formula	space group	system	functional	remark	result	lab value
ordered IrGa0.5Al0.5	P4/mmm, No. 123	-	DFT (LDA)	-	frequency of the lowest Γ-point optical mode (negative values denote imaginary frequencies) 91.99 1/cm	-
ScPtAs	F-43m	-	DFT-PBEsol	without LO-TO splitting	top zone-centre optical mode 245 1/cm	-
Fr2MoAgI6	Fm-3m, No. 225	-	r2SCANh	-	maximum site-projected spin moment 2.598 μ_B	-
chalcopyrite cadmium tin phosphide	I-42d, No. 122	-	DFT-r2SCAN	-	G_VRH 31.77 GPa; Hill Young's modulus EH 81.98 GPa; stiffness matrix element C11 92.86 GPa; stiffness matrix element C12 50.81 GPa; stiffness matrix element C13 52.09 GPa	-
TiRuPdGa	I-4m2, No. 119	-	DFT-r2SCAN	-	calculated VBM–CBM gap 0.00 eV	-
KAgAl2S4	I-42m, No. 121	-	SevenNet-0 (machine-learned potential)	-	stiffness matrix element C11 54.77 GPa; stiffness matrix element C12 43.81 GPa; stiffness matrix element C13 37.10 GPa; stiffness matrix element C33 84.94 GPa; stiffness matrix element C44 -2.03 GPa; maximum zone-centre vibrational frequency of the computational cell 437.9 1/cm	-
Ga4Al2N4SbP	Cm, No. 8	-	PET-OMat-S (machine-learned potential)	-	volume per atom 15.0 Å³ per atom	-
Sc2BiO2	I4/mmm, No. 139	-	r2SCAN+rVV10	-	calculated VBM–CBM gap 0.00 eV	-
K2CaTa2O7	I4/mmm, No. 139	-	DFT (LDA)	-	directional harmonic mean hole mass ⟨1/mh*⟩⁻¹ 1.928 m_e	-
SiN2	Pa-3, No. 205	ε = +2% along [111], all other strain components zero	r2SCAN+D3(BJ)	without LO-TO splitting	top zone-centre optical mode 1015 1/cm	-
CaSn2S3	I4/mmm, No. 139	-	rev-vdW-DF2	-	volume per atom 25.0 Å³ per atom	-
Nb3Rh	Pm-3n	-	DFT-PBEsol	-	ρ 9.524 g/cm³; mean distance to the closest neighbouring atom 2.628 Å; lattice parameter a 5.105 Å; mean bond length between the Rh site and its 12 nearest neighbours 2.854 Å	a = 5.115 Å (A15, quenched from 1000 C, X-ray diffraction)
ordered Zr0.5Ti0.5GeO4	Immm, No. 71	-	B1WC	-	calculated minimum direct band gap 2.842 eV	-
Na2YBiTeSe3	Pm, No. 6	-	DFT-PBEsol	-	G_VRH 21.86 GPa; Hill Young's modulus EH 54.57 GPa; maximum zone-centre vibrational frequency of the computational cell 189.7 1/cm; mixing energy relative to Na2YBiSe4 and Na2YBiTe4 in the P2/m structure 5.424 meV/atom; Poisson's ratio (Voigt–Reuss–Hill average) 0.248; longitudinal wave speed cL in a polycrystal 3.472 km s⁻¹	-
ordered In0.5Ga0.5Ni	P4/mmm, No. 123	-	DFT-HSE06	-	stiffness matrix element C13 117.1 GPa; stiffness matrix element C33 194.6 GPa; stiffness matrix element C44 71.38 GPa; Poisson's ratio (Voigt–Reuss–Hill average) 0.333; longitudinal wave speed cL in a polycrystal 4.865 km s⁻¹; transverse acoustic velocity vT in polycrystalline form 2.437 km s⁻¹	-
CaYRh2	Fm-3m, No. 225	in the unit cell of CaYPt2	DFT-PBEsol	-	average DOS within approximately ±0.2 eV of the Fermi level 0.372 states/eV per atom; mean magnitude of the group velocity on the Fermi surface 7.603 10⁵ m/s; Drude plasma energy ħω_p averaged over directions 5.410 eV; (ρλ)_avg over directions 13.53 10⁻¹⁶ Ω m²	-
ordered ZnIn1.5Ga0.5O4	R-3m, No. 166	-	DFT-PBEsol	-	volume per atom 12.1 Å³ per atom	-
CaCd2Zn2Te5	R3m, No. 160	-	DFT-HSE06	-	frequency of the lowest Γ-point optical mode (negative values denote imaginary frequencies) 13.90 1/cm	-
MnRh	Pm-3m	+0.8% biaxial strain in the (110) plane	DFT-PBEsol	-	total magnetic moment per atom 2.03 μB/atom	-
NiAs-type scandium monotelluride	-	-	DFT-PBEsol	-	frequency of the lowest Γ-point optical mode (negative values denote imaginary frequencies) 119.8 1/cm	-
Y2Sc2CSb2	I4/mmm, No. 139	-	DFT-PBEsol	without LO-TO splitting	top zone-centre optical mode 505 1/cm	-
H4PbNCl3	R3, No. 146	-	DFT-PBEsol	-	low-frequency dielectric constant 15.4	-
CdRhPdZn	F-43m, No. 216	in the unit cell of MgRhPdZn	DFT-r2SCAN	-	mean distance to the closest neighbouring atom 2.642 Å; mean bond length between the Cd site and its 8 nearest neighbours 2.642 Å	-
MoWO5	I4mm	-	DFT-r2SCAN	without LO-TO splitting	top zone-centre optical mode 926 1/cm	-
Ca2IrSi	Amm2, No. 38	-	OFR2	-	ΔEf -0.59 eV atom⁻¹	-
Be3CdZn2S6	P3m1, No. 156	-	evGW0@PBEsol	-	calculated minimum direct band gap 3.184 eV	-
15R-ZnS	R3m	+1.2% uniaxial strain along [11-20]	HSE12s	-	calculated VBM–CBM gap 3.56 eV	unstrained ZnS (phase not stated): band gap 3.67 eV (bulk)
TaNi2As2	P-3m1, No. 164	in the unit cell of HfNi2As2	DFT (LDA)	-	calculated VBM–CBM gap 0.00 eV	-
In4N2PSb	P3m1, No. 156	(0001) plane strained biaxially by -3%	DFT-r2SCAN	-	lattice parameter a 3.806 Å; ρ 6.224 g/cm³; mean distance to the closest neighbouring atom 2.333 Å; smallest first-neighbour distance of indium 2.166 Å; out-of-plane strain normal to (0001) 2.818 %	-
SnBi2Se2Te2	R3m, No. 160	-	vdW-DF2	-	ΔEf -0.30 eV atom⁻¹	-
Cs3NbSeTe3	R3m	-	HLE17	-	CBM effective mass 1.53 m_e	-
ordered CaSnSb0.5P0.5	P4mm, No. 99	-	DFT-PBEsol	-	ΔEf -0.65 eV atom⁻¹	-